Calculated properties

tetragonal Ba₂GdO₃I in No. 129 was studied in r2SCAN+rVV10, where its E_f equals -3.05 eV atom⁻¹.